ordered Al0.25Ga0.75As0.25Sb0.75 in Pmm2 by hybrid DFT (HSE06) (remark: without LO-TO splitting) → highest-frequency Γ mode without LO–TO splitting 339 cm^-1